First-principles data

According to r²SCAN, Ti2SiN [No. 194] has an elongation of the equilibrium shape of 1.51, a flatness of the equilibrium shape of 1, a share of the equilibrium shape on its main form of face of 53.7 %, a mean surface energy of the equilibrium shape of 1.90 J/m², a formation energy of a 5 nm particle of -1.124 eV per atom and a sphericity of the equilibrium shape of 0.92. According to r²SCAN, Sr2Ir3O8 [No. 12] has an elongation of the equilibrium shape of 1.18, a flatness of the equilibrium shape of 1.18, a share of the equilibrium shape on its main form of face of 30 %, a mean surface energy of the equilibrium shape of 1.00 J/m², a formation energy of a 5 nm particle of -1.496 eV per atom and a sphericity of the equilibrium shape of 0.92. According to r2SCAN+rVV10, Co5Ni [P-62m] has an elongation of the equilibrium shape of 1, a flatness of the equilibrium shape of 1.02, a share of the equilibrium shape on its main form of face of 29 %, a mean surface energy of the equilibrium shape of 2.861 J/m², a formation energy of a 5 nm particle of 0.238 eV per atom and a sphericity of the equilibrium shape of 0.97. At the r²SCAN level, LiNi3O4 [No. 2] shows an elongation of the equilibrium shape of 1.13, a flatness of the equilibrium shape of 1.05, a share of the equilibrium shape on its main form of face of 34 %, a mean surface energy of the equilibrium shape of 0.987 J/m², a formation energy of a 5 nm particle of -1.272 eV per atom and a sphericity of the equilibrium shape of 0.82. According to r²SCAN, La4ZrN4 [No. 164] has an elongation of the equilibrium shape of 1, a flatness of the equilibrium shape of 1.25, a share of the equilibrium shape on its main form of face of 34 %, a mean surface energy of the equilibrium shape of 0.769 J/m², a formation energy of a 5 nm particle of -1.299 eV per atom and a sphericity of the equilibrium shape of 0.89. According to r2SCAN+rVV10, BaYIn2 [No. 123] has an elongation of the equilibrium shape of 1, a flatness of the equilibrium shape of 1.052, a share of the equilibrium shape on its main form of face of 28 %, a mean surface energy of the equilibrium shape of 0.83 J/m², a formation energy of a 5 nm particle of -0.386 eV per atom and a sphericity of the equilibrium shape of 0.96. At the r²SCAN level, Zr4N [No. 64] shows an elongation of the equilibrium shape of 1.04, a flatness of the equilibrium shape of 1.094, a share of the equilibrium shape on its main form of face of 36 %, a mean surface energy of the equilibrium shape of 1.92 J/m², a formation energy of a 5 nm particle of -0.536 eV per atom and a sphericity of the equilibrium shape of 0.96. According to r²SCAN, GdGa6 [P4/nbm] has an elongation of the equilibrium shape of 1.26, a flatness of the equilibrium shape of 1, a mean surface energy of the equilibrium shape of 0.826 J/m², a formation energy of a 5 nm particle of -0.218 eV per atom and a sphericity of the equilibrium shape of 0.93. According to r2SCAN+rVV10, Dy3Co6Sn5 [No. 71] has an elongation of the equilibrium shape of 1.07, a flatness of the equilibrium shape of 1.072, a mean surface energy of the equilibrium shape of 1.51 J/m², a formation energy of a 5 nm particle of -0.153 eV per atom and a sphericity of the equilibrium shape of 0.95. According to r2SCAN+rVV10, NaAsS2 [No. 148] has an elongation of the equilibrium shape of 1, a flatness of the equilibrium shape of 1.391, a mean surface energy of the equilibrium shape of 0.28 J/m², a formation energy of a 5 nm particle of -0.635 eV per atom and a sphericity of the equilibrium shape of 0.89. At the r²SCAN level, PuNbO4 [No. 15] shows an elongation of the equilibrium shape of 1.15, a flatness of the equilibrium shape of 1.361, a share of the equilibrium shape on its main form of face of 27 %, a mean surface energy of the equilibrium shape of 0.94 J/m², a formation energy of a 5 nm particle of -3.166 eV per atom and a sphericity of the equilibrium shape of 0.91. According to r2SCAN+rVV10, Zr3TiO8 [I-42m] has an elongation of the equilibrium shape of 1, a flatness of the equilibrium shape of 1.08, a share of the equilibrium shape on its main form of face of 35 %, a mean surface energy of the equilibrium shape of 1.64 J/m², a formation energy of a 5 nm particle of -3.540 eV per atom and a sphericity of the equilibrium shape of 0.96. At the r2SCAN+rVV10 level, La4Al2O [No. 139] shows an elongation of the equilibrium shape of 1, a flatness of the equilibrium shape of 1.23, a share of the equilibrium shape on its main form of face of 24 %, a mean surface energy of the equilibrium shape of 0.908 J/m², a formation energy of a 5 nm particle of -0.847 eV per atom and a sphericity of the equilibrium shape of 0.95. At the r²SCAN level, ZrNiSi [No. 62] shows an elongation of the equilibrium shape of 1.05, a flatness of the equilibrium shape of 1.051, a share of the equilibrium shape on its main form of face of 22 %, a mean surface energy of the equilibrium shape of 2.18 J/m², a formation energy of a 5 nm particle of -0.681 eV per atom and a sphericity of the equilibrium shape of 0.95. According to r2SCAN+rVV10, LaO(O2) [No. 63] has an elongation of the equilibrium shape of 1.13, a flatness of the equilibrium shape of 1.82, a share of the equilibrium shape on its main form of face of 38 %, a mean surface energy of the equilibrium shape of 0.79 J/m², a formation energy of a 5 nm particle of -2.279 eV per atom and a sphericity of the equilibrium shape of 0.846. According to r²SCAN, Ba5Bi3 [No. 193] has an elongation of the equilibrium shape of 1, a flatness of the equilibrium shape of 1.216, a share of the equilibrium shape on its main form of face of 24 %, a mean surface energy of the equilibrium shape of 0.48 J/m², a formation energy of a 5 nm particle of -0.978 eV per atom and a sphericity of the equilibrium shape of 0.97. According to r²SCAN, tetragonal BaO2 [I4/mmm] has an elongation of the equilibrium shape of 1, a flatness of the equilibrium shape of 1.43, a share of the equilibrium shape on its main form of face of 58 %, a mean surface energy of the equilibrium shape of 0.43 J/m², a formation energy of a 5 nm particle of -2.020 eV per atom and a sphericity of the equilibrium shape of 0.79. According to r2SCAN+rVV10, Mn7InN2 [No. 123] has an elongation of the equilibrium shape of 1, a flatness of the equilibrium shape of 1.07, a share of the equilibrium shape on its main form of face of 36 %, a mean surface energy of the equilibrium shape of 1.542 J/m², a formation energy of a 5 nm particle of -0.196 eV per atom and a sphericity of the equilibrium shape of 0.92. According to r2SCAN+rVV10, Ca5Zr3F22 [No. 18] has an elongation of the equilibrium shape of 1.18, a flatness of the equilibrium shape of 1.3, a share of the equilibrium shape on its main form of face of 29 %, a mean surface energy of the equilibrium shape of 0.774 J/m², a formation energy of a 5 nm particle of -4.150 eV per atom and a sphericity of the equilibrium shape of 0.92. At the r²SCAN level, Ba3CoNb2O9 [No. 164] shows an elongation of the equilibrium shape of 1, a flatness of the equilibrium shape of 1.11, a share of the equilibrium shape on its main form of face of 39 %, a mean surface energy of the equilibrium shape of 0.993 J/m², a formation energy of a 5 nm particle of -2.851 eV per atom and a sphericity of the equilibrium shape of 0.96. At the r²SCAN level, MoAs [No. 187] shows an elongation of the equilibrium shape of 1.05, a flatness of the equilibrium shape of 1, a share of the equilibrium shape on its main form of face of 63 %, a mean surface energy of the equilibrium shape of 1.648 J/m², a formation energy of a 5 nm particle of -0.061 eV per atom and a sphericity of the equilibrium shape of 0.95. At the r2SCAN+rVV10 level, CdSn2As2 [R-3m] shows an elongation of the equilibrium shape of 1, a flatness of the equilibrium shape of 1.222, a share of the equilibrium shape on its main form of face of 28 %, a mean surface energy of the equilibrium shape of 0.60 J/m², a formation energy of a 5 nm particle of 0.011 eV per atom and a sphericity of the equilibrium shape of 0.94. At the r²SCAN level, YHf2B6 [No. 191] shows an elongation of the equilibrium shape of 1.07, a flatness of the equilibrium shape of 1, a mean surface energy of the equilibrium shape of 2.69 J/m², a formation energy of a 5 nm particle of -0.671 eV per atom and a sphericity of the equilibrium shape of 0.94. At the r²SCAN level, Sc4GaTe3 [No. 13] shows an elongation of the equilibrium shape of 1.03, a flatness of the equilibrium shape of 1.039, a share of the equilibrium shape on its main form of face of 55 %, a mean surface energy of the equilibrium shape of 0.57 J/m², a formation energy of a 5 nm particle of -1.043 eV per atom and a sphericity of the equilibrium shape of 0.84. At the r²SCAN level, Gd3SnO [Pnma] shows an elongation of the equilibrium shape of 1.05, a flatness of the equilibrium shape of 1.01, a share of the equilibrium shape on its main form of face of 26 %, a mean surface energy of the equilibrium shape of 0.834 J/m², a formation energy of a 5 nm particle of -1.444 eV per atom and a sphericity of the equilibrium shape of 0.95. At the r²SCAN level, Sn2WO5 [No. 14] shows an elongation of the equilibrium shape of 3.13, a flatness of the equilibrium shape of 1.59, a share of the equilibrium shape on its main form of face of 51 %, a mean surface energy of the equilibrium shape of 0.15 J/m² and a formation energy of a 5 nm particle of -1.834 eV per atom. At the r2SCAN+rVV10 level, Ba4In6O13 [No. 45] shows an elongation of the equilibrium shape of 1.14. According to r2SCAN+rVV10, LiMg [No. 74] has an elongation of the equilibrium shape of 1.02, a flatness of the equilibrium shape of 1.01, a mean surface energy of the equilibrium shape of 0.75 J/m², a formation energy of a 5 nm particle of 0.068 eV per atom and a sphericity of the equilibrium shape of 0.95. According to r²SCAN, MoSb2Se [P21/c] has an elongation of the equilibrium shape of 1.26, a flatness of the equilibrium shape of 1.74, a share of the equilibrium shape on its main form of face of 35 %, a mean surface energy of the equilibrium shape of 0.529 J/m², a formation energy of a 5 nm particle of -0.190 eV per atom and a sphericity of the equilibrium shape of 0.81. At the r²SCAN level, GdNi2Ge2 [No. 139] shows an elongation of the equilibrium shape of 1, a flatness of the equilibrium shape of 1.41, a mean surface energy of the equilibrium shape of 1.309 J/m², a formation energy of a 5 nm particle of -0.521 eV per atom and a sphericity of the equilibrium shape of 0.91. According to r2SCAN+rVV10, orthorhombic Cu2GeSe3 [No. 44] has an elongation of the equilibrium shape of 1.01, a flatness of the equilibrium shape of 1.11, a share of the equilibrium shape on its main form of face of 28 %, a mean surface energy of the equilibrium shape of 0.508 J/m², a formation energy of a 5 nm particle of -0.195 eV per atom and a sphericity of the equilibrium shape of 0.92. At the r²SCAN level, Si2Se [No. 63] shows an elongation of the equilibrium shape of 1.261 and a share of the equilibrium shape on its main form of face of 91 %.